Simulation summary

Formula & Space group & Functional & Result \\
\hline
AuGaTe$_{3}$ & #2 & r2SCAN+rVV10 & E$_{f}$ -0.1 eV per atom \\
BiZrCl$_{2}$ & #2 & r2SCAN shifted to the HSE06 gap + SOC & refractive index along the a axis at 589 nm 3.31; refractive index (589 nm, 34° from c) 2.53; real part of the refractive index at 589 nm with the electric field 45° off the b axis 3.03 \\
Na$_{2}$CaPuF$_{8}$ & #119 & r2SCAN shifted to the HSE06 gap & ordinary refractive index at 589 nm 1.51; refractive index for 589 nm light polarised parallel to the c-axis 1.52 \\
Co2Rh3Ir4 & C2/m & r²SCAN & electron occupation of the 3d subshell per cobalt atom 7.6; occupied Co 3d band centre relative to E$_{F}$ -2.95 eV; electron occupation of the 4d subshell per rhodium atom 8.2; occupied Rh 4d band centre relative to E$_{F}$ -3.23 eV; electron occupation of the 5d subshell per iridium atom 7.9; occupied Ir 5d band centre relative to E$_{F}$ -3.78 eV \\
K$_{3}$CrS$_{4}$ & #42 & r2SCAN+rVV10 & Cr atomic magnetic moment μ(Cr) 1.12 μ_B \\
Na$_{2}$NiBr$_{4}$ & #65 & r2SCAN+U+rVV10 & electron DOS mass m$_{de}$ 7.9 m_e; effective density of states for electrons at T = 300 K 5.6e+20 per cm³; gap to the next-higher conduction band in the same spin channel 0.04 eV; hole mass 1.5 m_e; density of states effective mass of holes 4.4 m_e; N$_{V}$ (300 K) 2.3e+20 per cm³ \\
FePdBr$_{7}$ & #7 & r2SCAN+U+rVV10 & average net Bader charge per Fe atom 1.40 e; average net Bader charge per Pd atom 0.67 e; average net Bader charge per Br atom -0.30 e \\
NdNi2Si2 & I4/mmm & r²SCAN & unscreened Drude plasma energy 4.95 eV; minimum principal-axis bare plasma energy ħω_p,min 4.53 eV; lowest-energy plasmon 16.28 eV; plasmonic figure of merit −ε′/ε″ at 633 nm 0.05; solar-weighted absorptance of an optically thick sample 45 %; luminous transmittance T$_{lum}$ for a 10 nm thin film 45 % \\
YZrTaN$_{3}$ & #11 & r²SCAN & electronic density of states at the Fermi level N(E$_{F}$) 0.26 per eV per atom \\
Pd$_{3}$PtAl$_{4}$ & #146 & r²SCAN & reflectance at 450 nm 47 %; reflectance at 550 nm 45 %; reflectance at 633 nm 56 %; reflectance at 650 nm 58 % \\
Rb$_{2}$PbSeS$_{2}$ & #2 & r2SCAN+rVV10 & E$_{f}$ -0.9 eV per atom \\
LaAuSb & #194 & r2SCAN+rVV10 & V$_{zz}$ at the Sb nucleus -12.8 ×10²¹ V/m²; antimony electric field gradient (EFG) asymmetry parameter 0.00; Sb quadrupolar coupling magnitude 169 MHz; highest nuclear quadrupole resonance frequency of antimony 50.6 MHz \\
ScZr$_{2}$InN & #123 & r²SCAN & CIELAB lightness L* 78; CIE a* -5; b* coordinate in CIELAB colour space -3; CIELAB chroma 6 \\
Zr2NiPdSn2 & Pm & r²SCAN & NN Zr–Ni separation 2.61 angstrom; NN Ni–Sn separation 2.64 angstrom; NN Zr–Pd separation 2.71 angstrom \\
Y$_{6}$SnS$_{5}$ & #12 & r²SCAN & bulk modulus B 87 GPa \\
HfNbMo & #107 & r²SCAN & NN Nb–Mo separation 2.72 angstrom; NN Hf–Mo separation 2.90 angstrom \\